DFT results

otherwise H-covered Si(110), reaction CH3* + H* → CH4(g) (recombinative desorption) at two bonded surface atoms (Si-CH3 and Si-H), 1.25 nm² cell; transition-state theory on RPBE//r²SCAN+rVV10 (remark: r2SCAN+rVV10 missed its lab check on barriers); log10[k(400 °C)/s⁻¹], starting from the first state of the path -7.6; log10[k(600 °C)/s⁻¹], starting from the first state of the path -2.8; log10[k(800 °C)/s⁻¹], starting from the first state of the path 0.2; log10[k(1000 °C)/s⁻¹], starting from the first state of the path 2.3
α-cristobalite SiO₂(101) with 4.9 single Si-OH groups per nm², reaction O-MoCl4* + H2S → O-MoCl3(SH)* + HCl (co-reactant's ligand exchange; following O-H* + MoCl5 → O-MoCl4* + HCl; the grafted Mo is bonded to one O of the surface), cell cross-section 1.63 nm² parallel to the surface; transition-state theory on HSE06-D3(BJ)//r²SCAN+rVV10 (remark: r2SCAN+rVV10 missed its lab check on barriers; the products lie above the transition state); log10(k/s⁻¹) from the adsorbed state at 300 °C 7.2; log10(k/s⁻¹) from the adsorbed state at 400 °C 8.0
otherwise hydrogen-terminated Si(001) 2x1 surface whose outermost substrate layer is Ge, reaction SiH2* → Si* + H2(g) (elimination from an adsorbed fragment; the group's H leaves with one of its own H atoms) bridging neighbouring atoms of two dimers in one row (Ge and Ge), cell cross-section 2.36 nm² parallel to the surface; transition-state theory on RPBE//r²SCAN+rVV10 (remark: not checked against measurements); lg(k/s⁻¹) at 400 °C 0.2; lg(k/s⁻¹) at 600 °C 3.3; lg(k/s⁻¹) at 800 °C 5.2; lg(k/s⁻¹) at 1000 °C 6.6